Calculated properties

With r2SCAN+rVV10, we obtain for an O atom (in C2H6O2Sb; bonded to C and Sb; accepting an H bond from O) of the adsorbed product of the step O-Sb(OEt)2* + H2O → O-Sb(OH)(OEt)* + EtOH (earlier: Sb(OEt)3 binds at O-H and loses OEt as EtOH) on α-cristobalite SiO2(101) with 4.9 single silanols per nm² (coverage 0.61 per nm²) (remark: the product may have lower forms) an interatomic distance between bonded O and C atoms of 1.44 Å, an interatomic distance between bonded O and Sb atoms of 1.96 Å, a H-to-acceptor distance in the hydrogen bond received from oxygen of 1.81 Å and a z − z(top heavy atom of the adsorbate-free surface) of 1.4 Å.
With DFT (r2SCAN), we obtain for N on P's site next to interstitial H in zinc-blende GaP (F-43m) (charge -1, atom: Ga with 1 H at 1.78 Å, 1 N at 2.08 Å and 3 P at 2.41 to 2.55 Å, 1.8 Å from the defect) a ground-state partial charge on gallium from Bader analysis of 1.04 e and a Δq_Bader(Ga) relative to the pristine bulk of 0.24 e.
With HSE06 on r2SCAN geometries, we obtain for InN (P63mc) with Sn on 6.25% of the In sites (2.0×10²¹ cm⁻³) (periodic array of neutral dopants, at the undoped r2SCAN lattice, no spin-orbit coupling) (remark: not checked against measurements) a doped-to-undoped band velocity ratio at the Fermi surface, corrected for supercell band folding of 1.02, a band-unfolding weight on the Fermi surface of 96 %, a tin admixture in the band at the Fermi energy of 4.2 % and a projected weight of the undoped band on the atom to be replaced, at the Fermi surface of 2.5 %.
With r2SCAN molecular dynamics, we obtain for one impact of a neutral 35 eV Ar atom on bare W(110) (incident along the normal, aimed at a point 0.1 Å from the middle of the widest gap between the top atoms, on a line that passes 1.57 Å from W at the top and 1.73 Å from W at the top, slab at 0 K) (remark: not checked against measurements; a longer run might end differently; one trajectory, not a mean) a number of target bonds broken and not re-formed of 0.00.
Calculations on Y,Ta co-doped antipolar orthorhombic Pbca HfO2 with 6.25% Y and 6.25% Ta on the cation sites (in-plane lattice fixed to the polar phase's (001) plane at -2% biaxial strain, most stable orientation of this phase, one Hf28Y2Ta2O64 special quasirandom structure) with r2SCAN+rVV10 yield an average volume per cation of 33.10 Å³ and a mean of the two in-plane normal stresses (positive in tension) of 0.3 GPa.
Calculations on wurtzite ZnO with Na on 8.33% of the cation sites and compensating vacancies on 4.17% of the O sites (no applied stress, one SQS realization with cell contents Zn44Na4O46) with DFT (LDA) (remark: not checked against measurements) yield an a-axis length of 3.219 Å and a cell length c of 5.193 Å.
With DFT (r2SCAN), we obtain for cleavage on the (110) plane of titanium silicide (TiSi2) (Cmcm) (C49, lattice axes ordered a < c < b, fracture plane in a 0.70 Å gap between atomic planes, Ti in the outer layer of each face) (remark: r2SCAN probably overstates the clean faces' magnetism) an unrelaxed separation energy at an opening displacement of 1.05 Å of 2.412 J/m2, an unrelaxed separation energy at an opening displacement of 1.4 Å of 3.016 J/m2, an unrelaxed separation energy at an opening displacement of 1.9 Å of 3.560 J/m2, an unrelaxed separation energy at an opening displacement of 2.6 Å of 3.948 J/m2, an unrelaxed separation energy at an opening displacement of 3.6 Å of 4.209 J/m2 and an ideal work of separation (rigid, fully separated) of 4.332 J/m2.
With RPBE on r2SCAN geometries, we obtain for the Be_Si defect in nickel silicide (NiSi) (Pnma) (element-rich limits at μ_i = μ_i(pure element) or where a vacancy formation energy reaches zero, other compounds neglected) (remark: not checked against measurements) a solution energy of Be under Ni-rich conditions, relative to bulk Be of -0.57 eV and a solution energy of Be under Si-rich conditions, relative to bulk Be of 0.35 eV.
Calculations on Hf at the bcc Mo Σ3(110) twist grain boundary (one impurity atom per 0.84 nm²) with DFT (r2SCAN) (remark: only its sign was checked against measurements) yield an effect of solute on work of separation, per solute atom, Rice-Wang (positive = cohesion-enhancing, negative = embrittling), ground-state solute site on either fracture surface of -0.72 eV and a W_sep(segregated) − W_sep(clean), solute at the lowest-energy site on either fracture surface of -0.14 J/m2.
With hybrid DFT (HSE06), we obtain for an O vacancy in the near-interface region of crystalline monoclinic ZrO2(001) on amorphous SiO2 (m-ZrO2, d = 0.5 Å from interface 2, site with 1 Si and 2 Zr neighbours) (remark: one site in one model) a total spin magnetic moment (q = +2) of 0.00 μB and a shortest Si-Zr distance across the vacancy in charge state +2 of 3.68 Å.
Calculations on initially bare hexagonal La2O3(0001), after adsorbing 1.7 HF per nm² (1.20 nm² cell) with r2SCAN+rVV10 (remark: a rebuilt layer, which a real surface needn't reach; from a provisional projection) yield a mean H-O ICOHP for added hydrogen bonded to 1 O of -9.46 eV and a mean BO(H–O) by ICOBI, added H bonded to 1 O of 0.83.
With hybrid DFT (HSE06), we obtain for Mn on Ge's site in α-quartz GeO2 (P3121) (remark: a charge may not be stable; this method missed its lab check) a lower end of the stable charge-state range of -2 e.
With hybrid DFT (HSE06), we obtain for the N_O-Mg_Al associate in alpha-Al2O3 (R-3c) (charge +3, spin 1/2, about C1 symmetry, nucleus: O with 1 N at 1.34 Å and 2 Al at 1.90 to 2.10 Å, 1.34 Å from the atom with the most spin) an oxygen-17 hyperfine interaction tensor eigenvalue closest to zero of 12.5 MHz, a ¹⁷O principal hyperfine coupling constant (middle by magnitude) of 15.0 MHz, a largest-magnitude principal value of the ¹⁷O hyperfine tensor of -77.5 MHz and a core contribution to the ¹⁷O Fermi contact term of 22.8 MHz.
With r2SCAN+rVV10, we obtain for a shorted capacitor of wurtzite ZnO (0001) between W(110) electrodes (8 cation planes thick, bcc W strained to fit the film, single domain) (remark: this method missed its lab check; an interface reacted; sensitive to the k-mesh; a band edge is near the Fermi level in r2SCAN+rVV10, so carriers may spill into the film; includes any change in the interface's bonding) a ΔΦ_B for electrons (P away from electrode − P toward electrode) of -0.18 eV and an effective screening length λ of -0.009 Å.
With DFT (r2SCAN), we obtain for an O atom (neighbours Ga at 1.85 Å (which has 4 O), Zn at 1.94 Å (4 O), In at 2.13 Å (3 O); 2.68 Å from the defect) at an O vacancy holding one H (charge -1; as H on metal; the missing O was bonded to 1 In and 2 Zn; nearest metals Zn at 1.6 Å, Zn at 1.8 Å, In at 1.8 Å, Zn at 2.8 Å and In at 2.9 Å) in a-In–Ga–Zn–O with cation ratio In:Ga:Zn = 1:1:4 (remark: not checked against measurements; a learned potential made the glass; metals trap two of the electrons, and in HSE06 such forms are almost never as stable as charge +1; without the cell's charged background, about 0.2 eV higher per unit of positive charge; with the core hole its sign may differ) an O 1s binding energy shift without final-state effects, relative to the O average in the defect-free film of -0.36 eV and an initial-state O 1s core-level binding energy shift relative to the same atom in the defect-free structure of -0.82 eV.
With DD-RSH-CAM, we obtain for the Cl_i defect in antimonselite (Sb2Se3) (remark: a lower state may be missing; the guest may have taken a host atom's site; a further charge may be stable; this method missed its lab check) a highest stable charge state of 3 e.